Computed values

Calculations on a thallium-on-selenium antisite defect in Tl2HfSe3 [P21/m] (Wyckoff 2e, x = 0.45, y = 0.25, z = 0.29) with r2SCAN+rVV10 with HSE06 band edges (remark: further charges may be stable) yield a 0–0 transition energy for electron capture starting from charge state +2 of 0.58 eV, a structural relaxation energy after a defect of charge +2 captures an electron of 0.25 eV, an avg. phonon energy (e⁻ capture at q = +2) of 12 meV, a lower limit of the Huang-Rhys parameter for electron capture at q = +2 of 20.9, a classical barrier for electron capture by multiphonon emission at a center of charge +2 of 0.11 eV and a vertical emission energy for radiative electron capture by the +2 state of 0.33 eV.

With hybrid DFT (HSE06), we obtain for an oxygen self-interstitial in ZnAl2O4 spinel [Fd-3m] (remark: further charges may be stable) a (+/0) level relative to the valence band maximum of 0.86 eV, a (+/0) level's depth below the conduction band minimum of 5.12 eV, a (0/2-) level relative to the valence band maximum of 4.20 eV and a (0/2-) level's depth below the conduction band minimum of 1.78 eV.

With r2SCAN+rVV10, we obtain for the (001) surface of Ag2Ga2Te3S [C2] (ending in half a plane of Te over Ag) an occupied surface-state level above the bulk VBM of 0.39 eV and a half the trace of the surface stress tensor (tensile positive) of 0.2 N/m.

Calculations on BaCa2Mg9(01-12) [R-3m] (terminated by 3 Mg over Ca) with DFT (r2SCAN) yield a surface energy per unit area of 0.7 J/m2.